α-lead(IV) oxide (space group #60), substitutional iron on the lead site, 25% Fe doping
functional: MS1
calculated gap between filled and empty levels: 0.000 eV

Mg4STe3 (space group Pmn21), Sb substituting for Mg (site 3 of 3), 1 in 16
functional: r2SCAN+D3(BJ)-ATM
calculated gap between filled and empty levels: 0.905 eV